Simulation summary

Calculations on the gas-phase abstraction Co(tmeda)Cl2 + CH3 → Co(tmeda)Cl + CH3Cl (tmeda: tetramethylethylenediamine) with PW6B95-D3(BJ)//ωB97X-D3(BJ) (remark: the same calculation in ωB97M-V missed its lab check on transition metals' reaction enthalpies) yield a H(products) − H(reactants) at 298 K of 56.9 kJ mol⁻¹.
With ωB97M-V//ωB97X-D3(BJ), we obtain for the gas-phase dissociative ionization e⁻ + AlCl(OMe) → AlCl⁺ + OCH3 + 2 e⁻ (remark: not checked against measurements) a thermochemical threshold at 0 K of 11.86 eV.